Computed values

indium aluminum nitride (InAl5N6) (space group Cm, #8), neutral interstitial copper atom, pure-element reservoirs, 36-atom supercell by SevenNet-l3i5 (machine-learned potential) → E_form 4.3 eV
beryllium zinc oxide (BeZnO2) (space group P3m1, #156), neutral oxygen vacancy defect (next to 1 Be), pure-element reservoirs, 36-atom supercell by PBEsol (remark: doubtful: it includes the strain energy of another functional's geometry) → E_form 3.6 eV
ZrHf2CN2 (space group I4/mmm, #139), neutral zirconium vacancy defect, pure-element reservoirs, 30-atom supercell by PBE → E_form 5.4 eV
Ca2ZnN2 (space group I4/mmm), neutral Zn vacancy, 25-atom cell, from the pure elements by PBEsol → E_form 3.7 eV
scandium hafnium silicide (ScHfSi) (space group P63/mmc, #194), neutral hafnium vacancy defect, pure-element reservoirs, 36-atom supercell by LDA (remark: doubtful: it includes the strain energy of another functional's geometry) → E_form 0.3 eV
In5As2Sb3 (space group Cm), neutral Sb vacancy (site 1 of 3), 30-atom cell, from the pure elements by PBE (remark: doubtful) → E_form 1.9 eV
rutile RhO2, neutral rhodium vacancy defect, 24-site supercell, μ_O at the O-rich limit by AM05 (remark: doubtful: it includes the strain energy of another functional's geometry) → E_form 2.4 eV
Zr2HfCN2 (space group P3m1, #156), neutral zirconium vacancy defect (next to 6 N), pure-element reservoirs, 24-atom supercell by BLYP (remark: doubtful: it includes the strain energy of another functional's geometry) → E_form 2.3 eV
PdSeS (space group Pca21, #29), neutral palladium vacancy defect, pure-element reservoirs, 24-atom supercell by PET-OMat-S (machine-learned potential) (remark: doubtful: it includes the strain energy of another functional's geometry) → E_form 1.6 eV
orthorhombic BaBr2 (space group Pnma, #62), neutral barium vacancy defect, 24-site supercell, μ_Br at the Br-rich limit by r2SCAN → E_form 0.7 eV
GaAl2AsSb2 (space group P1), neutral Ga interstitial, 24-atom cell, from the pure elements by PBE (remark: doubtful) → E_form 1.4 eV
intermetallic Cu3Al (space group Pmmm, #47), neutral aluminum vacancy defect, 32-site supercell, μ_Al at the Al-rich limit by r2SCAN → E_form 1.7 eV
tungsten oxide (WO3) (space group P4/mmm, #123), neutral tungsten vacancy defect, W-rich chemical potentials, 32 atoms per supercell, biaxial ε∥ = -1% in (001) by PBEsol (remark: doubtful) → E_form 17.8 eV
CuAu-ordered Ga2PAs (space group P-4m2, #115), neutral antisite gallium on the arsenic sublattice, pure-element reservoirs, 32-atom supercell by PBEsol → E_form 2.2 eV
SrIrO3 (space group Cmcm), neutral Sr vacancy, 30-atom cell, from the pure elements by MACE-MPA-0 (machine-learned potential) → E_form 4.9 eV
scandium gallium nitride (Sc4GaN5) (space group R-3m, #166), neutral scandium vacancy defect (site 2 of 2), pure-element reservoirs, 40-atom supercell by PBE → E_form 8.9 eV